dimolybdenum nitride (Pmmn, No. 59) | r2SCAN | ρ (I ∥ a) at 300 K: 14 μΩ-cm | resistivity ρ_b at T = 300 K: 36 μΩ-cm | electrical resistivity along the c axis at 300 K: 53 μΩ-cm